| Formula | Symmetry | Method | Result |
|---|---|---|---|
| Mn5 P3 Sr1 | Cmcm | DFT-r2SCAN | average Bader volume of Sr 18.3 Å³; average Bader volume of Mn 12.5 Å³; average Bader volume of P 21.2 Å³ |
| C8H16Ba2O14 | P-1 | r2SCAN+rVV10 | average Bader volume of Ba 23.9 Å³; average Bader volume of H 2.9 Å³; average Bader volume of C 6.3 Å³; average Bader volume of O 17.1 Å³ |
| Ca13Mg2 | P-1 | DFT-r2SCAN | average Bader volume of Ca 33.5 Å³; average Bader volume of Mg 75.9 Å³ |
| Hf2 N4 Sc1 Y1 | Imma | DFT-r2SCAN | average Bader volume of Y 12.3 Å³; average Bader volume of Sc 9.4 Å³; average Bader volume of Hf 11.1 Å³; average Bader volume of N 13.5 Å³ |
| Ag1 Au12 Zn3 | P4/mmm | DFT-r2SCAN | average Bader volume of Ag 15.2 Å³; average Bader volume of Au 18.3 Å³; average Bader volume of Zn 11.6 Å³ |
| Mg3NiAl3Ge2 | P-62m | DFT-r2SCAN | average Bader volume of Mg 6.1 Å³; average Bader volume of Ni 30.6 Å³; average Bader volume of Al 10.9 Å³; average Bader volume of Ge 34.8 Å³ |
| Nb1 Rh1 Ta2 | P4/mmm | DFT-r2SCAN | average Bader volume of Ta 16.1 Å³; average Bader volume of Nb 16.0 Å³; average Bader volume of Rh 19.2 Å³ |
| K3 O6 Os1 Sr2 | C2/m | DFT-r2SCAN | average Bader volume of K 19.0 Å³; average Bader volume of Sr 16.8 Å³; average Bader volume of Os 11.6 Å³; average Bader volume of O 15.2 Å³ |
| Al3 Nb1 Zn3 | R-3m | DFT-r2SCAN | average Bader volume of Nb 17.6 Å³; average Bader volume of Zn 17.5 Å³; average Bader volume of Al 16.0 Å³ |
| Pd1 Zn3 Zr12 | P4/mmm | DFT-r2SCAN | average Bader volume of Zr 19.4 Å³; average Bader volume of Pd 26.9 Å³; average Bader volume of Zn 22.7 Å³ |
| Pd2 Pt1 Zn3 | P4/mmm | DFT-r2SCAN | average Bader volume of Pd 16.6 Å³; average Bader volume of Pt 18.4 Å³; average Bader volume of Zn 10.8 Å³ |
| Ga3 La1 Zn4 | P4/mmm | DFT-r2SCAN | average Bader volume of La 22.8 Å³; average Bader volume of Zn 16.8 Å³; average Bader volume of Ga 19.4 Å³ |
| B5 Nb1 O10 | P2_1/c | DFT-r2SCAN | average Bader volume of Nb 11.7 Å³; average Bader volume of B 1.5 Å³; average Bader volume of O 18.0 Å³ |
| Sc4Ni2CuAg | R-3m | DFT-r2SCAN | average Bader volume of Sc 11.3 Å³; average Bader volume of Ni 22.3 Å³; average Bader volume of Cu 21.2 Å³; average Bader volume of Ag 24.7 Å³ |
| F11 Mo2 Y1 | Ibam | r2SCAN+U | average Bader volume of Y 11.8 Å³; average Bader volume of Mo 10.4 Å³; average Bader volume of F 13.7 Å³ |
| Pu2Pt | Pnma | DFT-r2SCAN | average Bader volume of Pu 23.8 Å³; average Bader volume of Pt 28.9 Å³ |
| Ni2 Rh1 Sc4 | R-3m | DFT-r2SCAN | average Bader volume of Sc 12.1 Å³; average Bader volume of Ni 26.1 Å³; average Bader volume of Rh 23.9 Å³ |
| Ca1 La3 Sn12 | P4/mmm | DFT-r2SCAN | average Bader volume of Ca 14.4 Å³; average Bader volume of La 23.0 Å³; average Bader volume of Sn 29.6 Å³ |
| MnPd4Bi | C2/m | DFT-r2SCAN | average Bader volume of Mn 11.8 Å³; average Bader volume of Pd 17.1 Å³; average Bader volume of Bi 19.0 Å³ |
| Au4 Ba2 Ge1 Zn3 | P-4m2 | DFT-r2SCAN | average Bader volume of Ba 25.5 Å³; average Bader volume of Au 26.9 Å³; average Bader volume of Zn 15.9 Å³; average Bader volume of Ge 19.9 Å³ |
| Co1 Nb4 Ru5 | C2/m | DFT-r2SCAN | average Bader volume of Nb 12.8 Å³; average Bader volume of Co 13.2 Å³; average Bader volume of Ru 17.5 Å³ |
| C7H8N2O3 | Pnma | r2SCAN+rVV10 | average Bader volume of C 9.2 Å³; average Bader volume of H 5.3 Å³; average Bader volume of O 14.7 Å³; average Bader volume of N 11.6 Å³ |
| Cu2 Fr1 Po2 Rb1 | Cm | r2SCAN+rVV10 | average Bader volume of Fr 43.4 Å³; average Bader volume of Rb 32.2 Å³; average Bader volume of Cu 19.1 Å³; average Bader volume of Po 50.2 Å³ |
| cubic Yb4As3 | - | DFT-r2SCAN | average Bader volume of Yb 17.0 Å³; average Bader volume of As 33.3 Å³ |
| Ca1 Ga1 Pt2 Zn1 | I-4m2 | DFT-r2SCAN | average Bader volume of Ca 13.5 Å³; average Bader volume of Pt 26.2 Å³; average Bader volume of Zn 13.3 Å³; average Bader volume of Ga 14.4 Å³ |
| LaZrFe2Ge2C | Cm | DFT-r2SCAN | average Bader volume of La 20.0 Å³; average Bader volume of Zr 15.1 Å³; average Bader volume of Fe 12.8 Å³; average Bader volume of Ge 21.5 Å³; average Bader volume of C 13.8 Å³ |
| In1 Y4 | C2/m | DFT-r2SCAN | average Bader volume of Y 26.3 Å³; average Bader volume of In 44.8 Å³ |
| Mo3 W1 | P4/mmm | DFT-r2SCAN | average Bader volume of W 16.6 Å³; average Bader volume of Mo 15.4 Å³ |
| Ba1 S4 Sc2 | Pnma | DFT-r2SCAN | average Bader volume of Ba 24.7 Å³; average Bader volume of Sc 10.4 Å³; average Bader volume of S 28.6 Å³ |
| Ag2 Br9 Ni1 Rb3 | P-3m1 | r2SCAN+U+rVV10 | average Bader volume of Rb 28.7 Å³; average Bader volume of Ag 16.8 Å³; average Bader volume of Ni 11.1 Å³; average Bader volume of Br 34.1 Å³ |
| Cl7 Hg3 Rb1 | C2/m | r2SCAN+rVV10 | average Bader volume of Rb 28.3 Å³; average Bader volume of Hg 22.1 Å³; average Bader volume of Cl 29.0 Å³ |
| CdNi(TeO3)2 | P1 | r2SCAN+U | average Bader volume of Cd 15.3 Å³; average Bader volume of Ni 9.6 Å³; average Bader volume of Te 16.5 Å³; average Bader volume of O 13.3 Å³ |